r²SCAN predicts that monoclinic calcium bismuth fluoride CaBiF7 (space group P21/m, no. 11) has a volume of 16 Å³/atom. GGA-PBEsol predicts that tetragonal rubidium copper fluoride RbCuF4 (space group I4/mcm, no. 140) has a frontier d-band width W of 2.05 eV, a maximum hopping amplitude t_max of the frontier d bands of 0.371 eV and a spread of the on-site energies of the frontier d orbitals of 0.38 eV. r2SCAN+rVV10 gives trigonal cesium hexafluororhenate(IV) (space group P-3m1, no. 164) a volume of 18 Å³/atom. r²SCAN gives monoclinic cesium scandium tin oxide CsScSnO4 (space group C2/m, no. 12) a volume of 18 Å³/atom. r²SCAN predicts that hexagonal Zr2SiP6 (space group P-62m, no. 189) (treated as non-magnetic) has a formation energy per atom of -0.5 eV atom⁻¹. rev-vdW-DF2 gives rhombohedral tin thiohypodiphosphate (space group R-3, no. 148) a net magnetic moment μ of 0.0 μ_B/atom. r2SCAN+U gives tetragonal rubidium tetrafluoroferrate(III) (space group I-42m, no. 121) a formation energy per atom of -2.7 eV atom⁻¹. r2SCAN with spin-orbit coupling in second variation predicts that tetragonal FeIBrF (space group P-4m2, no. 115) has an orbital moment mL of the most magnetic atom calculated with r²SCAN of 0.061 μB. r²SCAN gives tetragonal lanthanum tin germanide La2SnGe2 (space group P4/mbm, no. 127) a density ρ of 6.76 g/cc, a crystal binding energy relative to isolated atoms of 4.65 eV atom⁻¹ and a total DOS at the Fermi energy of 0.429 per eV per atom. GGA-PBE predicts that tetragonal rubidium tin oxide Rb4SnO4 (space group P-421c, no. 114) has a theoretical energy gap of 2.3 eV. HSE predicts that tetragonal Li2BeGeO4 (space group I-4, no. 82) has a theoretical energy gap of 6.6 eV. r2SCAN+rVV10 gives Na3SmBr6 (space group R-3) a volume of 31 Å³/atom.